According to r2SCAN+rVV10, the etch step (*O)3SnF + HCl(g) → (*O)2SnClF···*OH (HCl adding across the Sn-O back bond; Sn in place of the reacting Si atom) on α-cristobalite SiO$_{2}$(101) slab terminated by 4.9 single Si–OH groups per nm² of surface (1.63 nm² supercell) has a computed HOMO–LUMO gap of the thin slab before the step, including surface states of 4.96 eV, a computed thin-slab bandgap (transition state, surface states included) of 4.50 eV and a computed energy gap E$_{g}$ of the thin slab with its surface states after reaction, before product desorption of 4.60 eV.
At the r²SCAN level, one extra Al atom in carbon-doped silicon oxide (SiCOH) with a 1:3 methyl-to-Si ratio (q = +2, average of the lowest-energy sites of the cells) (remark: the glass is a bond-switching model) shows a Bader charge on the Al atom of 2.11 e and a N↑ − N↓ of 1 μ_B.
At the optB88-vdW//rev-vdW-DF2 level, CCCCHO* dissociation to CCCCO* + H* at the (110) surface of molybdenum (remark: not checked against measurements) shows a ΔE of reaction with adsorbates at infinite separation of 0.40 eV.
According to DD-PBE0 on HSE06 geometries, a complex of N at the O position and an In monovacancy (NO–VIn) in IGZO [P2/m, monoclinic] (Ga and Zn ordered in rows, charge 0, spin 1, on the In site with 6 O at a mean 2.19 Å and the O site with 1 Ga and 3 In at a mean 2.15 Å, about C1 symmetry, nucleus: Zn with 4 O at 1.94 to 2.19 Å and 1 N at 2.13 Å, 2.13 Å from the atom with the most spin) has a C$_{Q}$(⁶⁷Zn) of 12.2 MHz and a site spin magnetisation (Voronoi-cell integration) of 0.054 electrons.
At the ωB97M-V//ωB97X-D3(BJ) level, the gas-phase dissociation Ir(O2CH)⁻ (rearranged) → Ir + O2CH⁻ (remark: not checked against measurements; a ground state's spin is unsure) shows a dissociation energy D_0 of 1.72 eV.
At the scalar-relativistic CCSD(T) level, an isolated neutral Li–Te atom pair (lowest potential curve found, separated-atom asymptote set to zero) (remark: not checked against measurements) shows an interaction potential at an internuclear distance of 0.1 Å of 10378.5 eV, an interaction potential at an internuclear distance of 0.125 Å of 7169.9 eV, an interaction potential at an internuclear distance of 0.15 Å of 5240.0 eV, an interaction potential at an internuclear distance of 0.2 Å of 3122.0 eV, an interaction potential at an internuclear distance of 0.25 Å of 1992.6 eV and an interaction potential at an internuclear distance of 0.3 Å of 1321.6 eV.
According to r²SCAN, substitutional S on Al sites at the Al$_{3}$Sc(111)/TaN(0001) interface (WC-type TaN, Ta-terminated) (most stable site, solute coverage 1 atom per 0.87 nm², 1:4 coincidence cell, 0° rotation, TaN strained -1.6% and -1.6%) (remark: an idealized interface, with no sites tried inside the TaN) has a d$_{min}$(S-Sc) at the S solute of 2.67 Å, a d$_{min}$(S-Al) at the S solute of 2.92 Å, a Bader charge on the S solute atom of -1.42 e and a site volume of the S solute from Voronoi tessellation of 17.5 Å³.
At the r²SCAN level, As at the B position (AsB) in zincblende boron phosphide [F-43m, cubic] (defect charge of +2) shows an As displacement from the ideal lattice site of 0.01 Å.
At the rev-vdW-DF2 level, a single Mg-for-Si substitution in the terminating Co/Si plane of CoSi(100) shows a vertical offset of Mg above the highest atoms of the clean substrate of 0.48 Å, an off-site displacement of Mg of 0.49 Å, a shortest Mg–Co distance of 2.56 Å, a shortest Mg–Si distance of 2.75 Å, a Mg Bader charge of 1.36 e and a max. host atom displacement of 0.16 Å.
According to r2SCAN+rVV10, the reaction Cl(surface) + 1/2 F2(g) → F(surface) + 1/2 Cl2(g) on Si(100) 2×1 with both atoms of every dimer bearing one Cl, and F in place of 0.8 Cl per nm² (surface unit cell of 1.18 nm²) (remark: this method missed its lab check on metals) has a mean differential reaction energy over the range from zero to this coverage of -2.03 eV.
At the HSE06 on r2SCAN+rVV10 geometries level, yttrium-doped Hf$_{0.5}$Zr$_{0.5}$O$_{2}$ in the polar Pca2_1 phase, Y on 6.25% of cation sites with compensating V_O on 1.56% of O sites ((001) film, -1% biaxial strain, one Hf$_{15}$Zr$_{15}$Y$_{2}$O$_{63}$ SQS, lowest-barrier unconstrained switching path found, 32 f.u.) shows a computed E$_{gap}$ (at the transition state) of 5.19 eV.
At the r2SCAN+rVV10 level, a 3-layer stack of MoSi2N4 in AbBcBbA BcCaCcB CbBaBbC stacking (site order: bottom to top, uppercase = anion) (remark: not checked against measurements) shows a layer 2 contribution to the CBM (layers counted from the bottom) of 100 % and a layer 3 contribution to the CBM (layers counted from the bottom) of 0.00 %.
According to r2SCAN-D4/SMD//B3LYP-D4, the splitting of the silicon model compound Si(SiH$_{3}$)$_{2}$(OH)-SiH$_{3}$ at the Si-Si bond by the HF$_{2}$⁻ anion in water (explicit solvation by 4 further H2O, 1 mol dm⁻³ etchant, by an associative mechanism) (remark: this method missed its lab check) has a Δ‡G at 25 °C (greatest increase from the reactants or any preceding local minimum) of 72.0 kJ mol⁻¹ and a log₁₀(k$_{TST}$/s⁻¹) per bond (25 °C, [etchant] = 1 M) of 0.2.
According to r2SCAN ΔSCF on r2SCAN+rVV10 geometries, a surface Ti atom (bonded to 5 Si, and to Cl of the adsorbate; 0.1 Å above the adsorbate-free surface's top heavy atom) beside reacted HCl (split into Cl (on Ti) and H (on Si and Ti)) on bare, unpassivated (001) surface of the C54 polymorph of TiSi$_{2}$ (adsorbate coverage of 0.64 per nm²) (remark: its lab check passed, but had no case like this; the thin slab distorts; the surface is metastable, as it has a lower form; includes a rearrangement of the slab; other products may be lower) has a ΔBE(Ti 2p3/2) vs. the substrate peak of 0.86 eV, an initial-state contribution to the substrate-referenced titanium 2p3/2 binding-energy shift of 1.23 eV and a final-state contribution to the Ti 2p3/2 core-level shift relative to the substrate peak of -0.37 eV.
At the CCSD(T)//ωB97X-D3(BJ) level, the gas-phase ion-pair dissociation e⁻ + BBr$_{2}$ → BBr⁺ + Br⁻ + e⁻ (remark: not checked against measurements) shows a thermodynamic threshold (T = 0 K) of 9.08 eV.
According to HISS, an O vacancy near the interface of amorphous SiO2 on amorphous InGaZnO4 (1.2 Å into the amorphous InGaZnO4 from interface 2) (remark: one site in one model; shallow levels aren't counted; includes a wider rearrangement of the stack; a lower structure may be missing) has a q(E$_{F}$ = E$_{VBM}$), a-InGaZnO$_{4}$ of 2 e and an equilibrium defect charge in the n-type limit, E$_{F}$ = E$_{C}$ of amorphous InGaZnO$_{4}$ of 0.00 e.